Mn5Pd4Au (P4/mmm) / r2SCAN / states at Fermi level with spin-orbit coupling: 0.20 per eV per atom